When the (101) surface of Nd5Ir2Pb [I4/mcm] is calculated with DFT-r2SCAN, the surface formation energy is 0.9 J m-2. When triclinic VAl7Si8O28 [P1, No. 1] is calculated with DFT-r2SCAN, the elastic shear modulus is 84 GPa and the modulus of elasticity in tension is 210 GPa. We ran DFT-r2SCAN on orthorhombic Pd5V4 [Immm, No. 71] and found that its crystal density is 9.33 g/cm3, its formation energy with respect to competing phases is 23 meV atom⁻¹, its atomization energy per atom is 4.60 eV/atom and its density of states at the Fermi energy is 0.94 per eV per atom. When rhombohedral V2Nb2BaO11 (0001) [R-3m, No. 166] is calculated with DFT-r2SCAN (remark: may be polar), the surface formation energy is 1.7 J m-2. We ran r2SCAN+rVV10 on LaPtAu [Pmma] and found that its volume is 22 Å3/atom. We ran r2SCAN+rVV10 on monoclinic NbFeSe3 [P21/m, No. 11] and found that its sliding barrier ΔE_slide is 3.29 meV/Å². When cubic Zn2Ta3N [P4132, No. 213] is calculated with DFT-r2SCAN, the crystal density is 13.61 g/cm3, the formation energy with respect to competing phases is 14 meV atom⁻¹, the atomization energy per atom is 5.88 eV/atom and the density of states at the Fermi energy is 0.16 per eV per atom. Experimentally, PbSnS2 (teallite, Pnma) has a density of 6.501 g/cm³. We ran HSE06+D3 on PbSnS2 [Pmn21] and found that its computed minimum direct energy gap is 1.52 eV, its crystal density is 6.75 g/cm3 and its formation energy with respect to competing phases is 15 meV atom⁻¹. We ran DFT-r2SCAN on Na6PdSi2 [R-3m] and found that its volume is 24 Å3/atom. When the (10-10) surface of TaV2 [P63/mmc] (slab: large) is calculated with BEEF-vdW, on RPBE's structures, the ΔE_CO* (BEEF-vdW) is -2.78 eV. We ran DFT-r2SCAN on triclinic Zr2Ag3F14 [P-1, No. 2] and found that its elastic shear modulus is 20 GPa and its modulus of elasticity in tension is 51 GPa. We ran r2SCAN+rVV10 on orthorhombic Er2BaSe4 (001) [Pnma, No. 62] and found that its surface formation energy is 0.8 J m-2. When L12 Ir3Ti [Pm-3m, No. 221] is calculated with DFT-r2SCAN, the crystal density is 18.16 g/cm3, the atomization energy per atom is 7.30 eV/atom and the density of states at the Fermi energy is 0.669 per eV per atom. When orthorhombic NiPr2BaO5 (100) [Immm, No. 71] is calculated with HSE06, as a correction to r2SCAN+U+rVV10 (remark: 4f levels left out), the HSE06 ionization potential is 4.42 eV and the HSE06 electron affinity is 0.99 eV. When orthorhombic Sc2Se3 [Fddd, No. 70] is calculated with DFT-HSE06, the net magnetic moment μ is 0.0 μ_B/atom. We ran evGW0 on orthorhombic Ag2Tl2GeTe4 [Fmm2, No. 42] and found that its computed E_g is 0.8 eV. We ran r2SCAN+rVV10 on hexagonal TcSc3 (11-21) [P63/mmc, No. 194] and found that its surface formation energy is 1.4 J m-2. We ran DFT-r2SCAN on tetragonal Ga2RuNi (211) [P4/mmm, No. 123] (without spin polarization) and found that its surface formation energy is 1.7 J m-2. We ran DFT-r2SCAN on monoclinic Cu6Ni5 [C2/m, No. 12] and found that its elastic shear modulus is 75 GPa and its modulus of elasticity in tension is 198 GPa. When spinel Al2CdS4 [Fd-3m, No. 227] is calculated with the study of doping limits (r2SCAN, against HSE06's band edges), the n-type pinning energy below the CBM is 0.54 eV and the p-type doping limit relative to the valence band maximum is 1.31 eV. We ran DFT-r2SCAN on hexagonal Rh7B3 (0001) [P63mc, No. 186] and found that its surface formation energy is 2.1 J m-2. We ran r2SCAN+rVV10 on orthorhombic Bi2La5Sb2 [Cmce, No. 64] and found that its elongation of the equilibrium crystal shape is 1.02, its flatness of the Wulff construction is 1.11, its surface area fraction of the dominant form on the equilibrium crystal shape is 22 %, its average surface energy of the equilibrium crystal shape is 0.889 J m-2, its formation energy E_f of 5 nm NPs is -1.006 eV/atom and its Wulff crystal sphericity is 0.96. When rhombohedral Co6Nb3Ta4 [R-3m, No. 166] is calculated with DFT-r2SCAN, the enthalpy of formation is -0.1 eV/atom. When monoclinic Ga2Ag2Te3S [C2, No. 5] is calculated with G0W0 with spin-orbit coupling, the computed E_g is 1.4 eV. When spinel MgLu2Se4 (311) is calculated with r2SCAN+rVV10, the surface formation energy is 0.8 J m-2. When an interstitial oxygen atom (O(i)) in tetragonal ordered Zr0.5Ti1.5Ge [I4mm, No. 107] is calculated with DFT-r2SCAN (remark: in a cell of 24 atoms), the binding energy for single-O insertion is 4.72 eV and the relaxation volume Ω_rel of an interstitial oxygen atom is 4.1 Å3. When VWSe4 [P-6m2] is calculated with DFT-r2SCAN (remark: the magnetic order is undecided), the net magnetic moment μ is 0.2 μ_B/atom. When orthorhombic Al9Co3Y2 [Cmcm, No. 63] is calculated with DFT-r2SCAN, the net magnetic moment μ is 0.0 μ_B/atom. We ran r2SCAN+rVV10 on WC-type HfS (10-10) and found that its surface formation energy is 2.0 J m-2. We ran r2SCAN+rVV10 on calcite-type TiBO3 [R-3c, No. 167] and found that its enthalpy of formation is -2.9 eV/atom. When the (111) surface of ThRh3C [Pm-3m] is calculated with r2SCAN+rVV10, the WF is 4.0 eV. When tetragonal ordered Mg0.5Zn0.5Te [P-4m2, No. 115] is calculated with DFT-HSE06, the computed E_g is 2.5 eV.